| formula | system | theory | remark | minimum bond distance r_min(Mo–Mo) [Å] | longest Mo–Mo bond length [Å] | molybdenum–iodine bond distance to the adsorbate [Å] |
|---|---|---|---|---|---|---|
| clean Mo(110) surface | surface Mo atom (bonded to 10 Mo, and to I of the adsorbate; level with the adsorbate-free surface's top heavy atom; one of 3 alike) beside reacted EtI (split into C2H5 (on Mo) and I (on Mo)), areal coverage of 0.89 per square nanometer | r²SCAN+rVV10 | other products may be lower | 2.67 | 3.16 | 2.86 |